clean Ir(111) surface, C atom (in C2H5Ga; bonded to 3 H and C) of reacted GaEt3 (split into C2H5Ga (on Ir) and 2 × C2H5 (on Ir)), surface concentration Γ = 0.98 nm⁻² by PBEsol ΔSCF on r2SCAN+rVV10 geometries (remark: its lab check passed, but had no case like this; other products may be lower; a charge-transfer final state, so the main line may lie higher) => core-level C 1s binding energy (from the Fermi level, calibrated to one measured line) 284.47 eV
pristine (2×2) adatom–rest-atom Si(111) slab after HCl adsorption at 0.7 per nm², 1.53 nm² slab cell by HSE06//r2SCAN+rVV10 (remark: a rebuilt layer, which a real surface needn't reach; r2SCAN+rVV10 missed its lab check on level shifts) => highest occupied level of the slab's upper half (relative to vacuum) -4.90 eV, lowest unoccupied level of the slab's upper half (relative to vacuum) -4.36 eV
a-InGaO (In:Ga = 1:1), In atom (bonded to 5 O; to 4 O without the defect; 3.93 Å from the defect) at interstitial H (charge -1; as H on metal; nearest metals In at 1.8 Å, In at 2.0 Å, Ga at 3.1 Å, Ga at 3.5 Å and Ga at 3.7 Å) by r²SCAN (remark: not checked against measurements; a learned potential made the glass; usually not the lowest form at this charge; without the cell's charged background, about 0.2 eV higher per unit of positive charge; with the core hole its sign may differ) => initial-state In 1s binding-energy shift (relative to its element's mean in the defect-free film) -0.14 eV, initial-state In 1s binding-energy shift (relative to the same atom without the defect) -0.21 eV
amorphous Ga-Zn oxide (Ga:Zn = 1:2), Ga atom (bonded to 5 O at 1.87 to 2.15 Å), defect-free, quenched sample 5 by HSE06 on r2SCAN geometries (remark: such values missed their lab check; a learned potential made the glass) => quadrupole coupling C_Q of ⁷¹Ga 15.9 MHz
wurtzite gallium nitride (space group P6$_{3}$mc), manganese-fluorine pair (Mn$_{\mathrm{Ga}}$–F$_{\mathrm{i}}$), charge 0, spin 3/2, about Cs symmetry, nucleus: Mn with 1 F at 1.82 Å and 4 N at 1.92 to 2.02 Å, part of the defect and with the most spin by r2SCAN on HSE06 geometries (remark: not checked against measurements; the sign means little, as η is near 1) => quadrupole coupling eQVzz/h of ⁵⁵Mn -46.8 MHz
gas-phase dissociation NbCl4(OSiMe3)⁺ → NbCl3(OSiMe3) + Cl⁺ by ωB97M-V//ωB97X-D3(BJ) (remark: not checked against measurements) => dissociation energy at 0 K 6.58 eV
HfSiO4 (space group I41/amd), Si on Hf's site next to Y on Hf's site, charge 0, spin 1/2, about Cs symmetry, nucleus: Y with 8 O at 2.20 to 2.50 Å, part of the defect, 2.5 Å from the atom with the most spin by r2SCAN on HSE06 geometries (remark: a lower, rearranged state exists; the isotropic part lacks core polarization) => isotropic ⁸⁹Y hyperfine coupling a 3.01 MHz, axial ⁸⁹Y hyperfine coupling b (A∥ = a + 2b) -0.08 MHz
the aqueous cleavage of the V-O bond of VO(OH)2-OVO(OH)2 (a cluster model of V2O5) by HF, 3 further explicit waters, etchant at 1 mol/L, a path on which the metal first binds the new group by r2SCAN-D4/SMD//B3LYP-D4 (remark: this method missed its lab check; includes the metal's uptake of water; the metal may hold too few waters; forms with a further bridge, which can be much lower, were left out) => Gibbs energy of the product complex relative to the separated reactants (25 °C) 39.2 kJ/mol
CHCHCCO(a) → CHCHC(a) + CO(a) on the rhodium (100) surface by optB88-vdW//rev-vdW-DF2 (remark: not checked against measurements) => reaction energy (each species adsorbed separately) -0.52 eV
reaction Cu(hfac)(cod)(g) + 3 Al(C2H5)3(g) → CuAl2(s) + Al(C2H5)2(hfac)(g) + cod(g) + 7 C2H4(g) + 7/2 H2(g), cod: 1,5-cyclooctadiene, hfac: hexafluoroacetylacetonate by ωB97M(2) with measured sublimation enthalpies and rev-vdW-DF2's formation energy of the solid (remark: the same calculation in ωB97M-V missed its lab check) => reaction enthalpy at 298 K 3.70 eV
a-InZnO (In:Zn = 1:2), O atom (bonded to 1 In and 3 Zn; 3.58 Å from the defect) at an O vacancy (charge 0; the missing O was bonded to 2 In and 2 Zn; nearest metals In at 1.7 Å, Zn at 2.1 Å, Zn at 2.4 Å, In at 2.6 Å and Zn at 3.2 Å) by r²SCAN (remark: such values missed their lab check; a learned potential made the glass; it may ionize in a larger cell) => quadrupole coupling C_Q of ¹⁷O -2.10 MHz, field-gradient asymmetry η 0.60
a-InGaZnO (In:Ga:Zn = 2:1:3), O atom (bonded to 3 In and 1 Ga; 3.42 Å from the defect) at an O vacancy (charge +2; the missing O was bonded to 2 In and 1 Zn; nearest metals Zn at 2.4 Å, Zn at 2.6 Å, In at 2.7 Å, In at 3.0 Å and In at 3.1 Å) by r²SCAN (remark: such values missed their lab check; a learned potential made the glass) => quadrupole coupling C_Q of ¹⁷O -3.65 MHz, field-gradient asymmetry η 0.43
gas-phase oxidative addition Cu(hfac) + SiH2Cl2 → CuH(SiHCl2)(hfac), hfac: hexafluoroacetylacetonate by ωB97X-D3(BJ) => Hirshfeld charge on the Cu in the first reactant 0.47 e, Si-H distance (reacting bond in the second reactant) 1.47 Å, Si-H Mayer bond order (reacting bond in the second reactant) 0.94, Hirshfeld charge on the Si in the second reactant 0.35 e
single Al adatom on monolayer h-BN under 3% of biaxial tension by PBEsol (remark: the same calculation in r2SCAN+rVV10 missed its lab check on barriers) => hopping diffusion barrier in the easiest direction 0.075 eV
glassy GeO$_{2}$, reaction Ge-O + NH3 → Ge-NH2 + H-O of one molecule with one Ge-O bond, one bond chosen as representative, 1.77 Å long, coordination 4 O at the attacked Ge and 2 Ge at the leaving O, angle at that O 113° by r2SCAN+rVV10 (remark: this method missed its lab check on reaction energies; a learned potential made the glass; other bonds change too; the attacked bond doesn't fully break) => free energy of reaction (each gas at 1 bar, 25 °C) 0.83 eV, free energy of reaction (each gas at 1 bar, 400 °C) 1.50 eV, free energy of reaction (each gas at 1 bar, 900 °C) 2.37 eV
cyclo[CH(SiH$_{2}$)CHCHCHCH]* + * → cyclo[CH(SiH)CHCHCHCH]* + H* on Mo/Si-terminated MoSi$_{2}$(110) of the tetragonal polymorph by harmonic transition-state theory on optB88-vdW//rev-vdW-DF2 (remark: the same calculation in rev-vdW-DF2 missed its lab check on barriers) => log10 of the forward rate constant in s⁻¹ (200 °C) 10.8, log10 of the forward rate constant in s⁻¹ (300 °C) 11.3, log10 of the forward rate constant in s⁻¹ (400 °C) 11.6, log10 of the backward rate constant in s⁻¹ (300 °C, per site at unit coverages) 11.2